DFT results

| Formula | Symmetry | Method | Result |
|---|---|---|---|
| orthorhombic CaMgPb | Pnma | GGA-PBE | volume per atom 28.4 A^3/atom |
| orthorhombic Fe2O(SO4)F2 | Ima2 | GGA-PBE | ΔEf -1.48 eV per atom |